First-principles data

Formula & Symmetry & Functional & Maximum phonon frequency [cm-1] & Frequency of the uppermost LO branch as q → 0 [cm-1] & Average phonon frequency [cm-1] & First-moment Debye temperature [K] & Largest phonon DOS gap [cm-1] & Zero-point energy [meV per atom] \\
\hline
zinc-blende BeSe & F-43m & DFT-r2SCAN & 611 & 574 & 326 & 625 & 223 & 60.6 \\